Calculated properties

SnTe5Zn4 (space group No. 156) / r2SCAN+rVV10 / volume 30.8 Å³ per atom
Mo3Rh5 (space group No. 38) / rev-vdW-DF2 / volume 14.4 Å³ per atom
Ca2NSbSr (space group No. 123) / HSE12 / calculated smallest direct gap 1.216 eV
CaCl6CsSb (space group No. 149) / PBEsol / static permittivity 8.0